First-principles data

unsupported (110) nanosheet comprising 8 cationic layers of m-ZrO2 (P21/c), bare slab subjected to a biaxial strain of -3%; r2SCAN+rVV10 (remark: not checked against measurements); cation Bader charge averaged over cation layer 1 on both sides (layer 1 = outermost) 2.59 e; cation Bader charge averaged over cation layer 2 on both sides (layer 1 = outermost) 2.64 e; cation Bader charge averaged over cation layer 3 on both sides (layer 1 = outermost) 2.67 e; cation Bader charge averaged over cation layer 4 on both sides (layer 1 = outermost) 2.66 e
unsupported (-101) nanosheet comprising 8 cationic layers of m-HfO2 (P21/c), bare slab subjected to a biaxial strain of +3%; r2SCAN+rVV10 (remark: not checked against measurements); cation Bader charge averaged over cation layer 1 on both sides (layer 1 = outermost) 2.58 e; cation Bader charge averaged over cation layer 2 on both sides (layer 1 = outermost) 2.65 e; cation Bader charge averaged over cation layer 3 on both sides (layer 1 = outermost) 2.66 e; cation Bader charge averaged over cation layer 4 on both sides (layer 1 = outermost) 2.66 e